Calculated properties

an O vacancy near the interface of amorphous SiO2 on amorphous InGaZnO4 (model 2), 5.4 Å into the amorphous SiO2 from interface 1, total charge 0, reaction: Si-Si + a free H atom → Si• + H-Si, or a bridge of H by HISS (remark: one path at one site in one model; a doubtful saddle; no saddle lies above both ends; not checked against measurements) -> energy of the transition state relative to the neutral site alone and a free H atom 0.18 eV
V_O near the interface of orthorhombic Hf0.5Zr0.5O2 with its (100) face on amorphous SiO2, 1.8 Å into the amorphous SiO2 from interface 1, total charge 0, reaction: Si-Si + a free H atom → Si• + H-Si, or a bridge of H by r2SCAN meta-GGA (remark: one path at one site in one model; an end point may not be fully relaxed; may include a change elsewhere in the stack; more than one step, with one saddle converged; not checked against measurements) -> energy of the transition state relative to the neutral site alone and a free H atom -0.01 eV
intact Si–O bond near the amorphous HfO2/amorphous SiO2 interface, 1.3 Å into the amorphous SiO2 from interface 1, total charge 0, reaction: Si-O + a free H atom → Si• + H-O by LC-ωPBE (remark: one path at one site in one model; the bonds that change differ from those named; the path may cross electronic states; an end point may not be fully relaxed; more than one step, with one saddle converged; not checked against measurements) -> energy of the transition state relative to the neutral site alone and a free H atom 2.35 eV